Simulation summary

With PBEsol on r2SCAN geometries, we obtain for an excess Ta atom in non-crystalline MoN (largest-void insertion with ionic relaxation, mean of the per-site values) (remark: the same calculation in r2SCAN missed its lab check; a learned potential made the glass; some hops end in hardly any well; other atoms move most in some hops; single hops understate the barrier to diffusion) an energy barrier of the most facile single hop of 1.90 eV and a formation energy of the saddle-point configuration of the lowest-barrier hop, with μ_Ta = E(bulk Ta) of 0.14 eV.
With r2SCAN, we obtain for an excess Sn atom in non-crystalline Ta4N5 (largest-void insertion with ionic relaxation, mean of the per-site values) (remark: this method missed its lab check; a learned potential made the glass; other atoms move most in some hops; the glass settled further at some sites; single hops understate the barrier to diffusion) an energy barrier of the most facile single hop of 2.06 eV and a formation energy of the saddle-point configuration of the lowest-barrier hop, with μ_Sn = E(bulk Sn) of 4.04 eV.